Simulation summary

Task: estimate the RPBE//rev-vdW-DF2 result for CH3C(CH)CHC(CH2)CH3* dissociation to CH3C(C)CHC(CH2)CH3* + H* at the (0001) surface of ruthenium.
Answer: activation barrier from the adsorbed reactant 0.20 eV